DFT results

Calculations on NaFe2BiO6 (#146) with HSE06 hybrid DFT yield a formation enthalpy of -1.25 eV/atom.
Calculations on RbKNaP (P63mc) with SOGGA11 (remark: doubtful: it relaxed to a cell whose proportions differ from the given one's by over 8%) yield a formation enthalpy of -0.15 eV/atom.
Calculations on TiNi2 (#227) with PET-OMat-S (machine-learned potential) yield a formation enthalpy of -0.37 eV/atom.
Calculations on NbSnSSe3 (#156) with rVV10 yield a formation enthalpy of -0.46 eV/atom.